- ordered Sr₀.₂₅Ca₀.₇₅S (P4/mmm), -0.75% [110] uniaxial strain: vdW-DF2 frequency of the lowest Γ-point optical mode (negative values denote imaginary frequencies) 72.69 1/cm
- Ti₄GePN₂ (P6̄m2): DFT-HSE06 frequency of the lowest Γ-point optical mode (negative values denote imaginary frequencies) 115.6 1/cm
- MgTiO₃ (magnesium titanium oxide) (C2/m): DFT-PBEsol frequency of the lowest Γ-point optical mode (negative values denote imaginary frequencies) 108.9 1/cm, one-third of the trace of the high-frequency dielectric tensor 3.976, directionally averaged lattice thermal conductivity κL at 300 K 10.29 W/(m·K), average lattice thermal conductivity of the isotopically pure crystal at 300 K 10.40 W/(m·K), n_avg (long-wavelength limit, mean over directions) 1.994; vs observed: MgTiO3 (R-3): thermal conductivity 7.53 W/(m K) (commercial dielectric ceramic grade); MgTiO3 (geikielite (hexagonal), R-3): refractive index 2.19 (mean index)
- CaCuAs (P63/mmc): AM05 frequency of the lowest Γ-point optical mode (negative values denote imaginary frequencies) 84.13 1/cm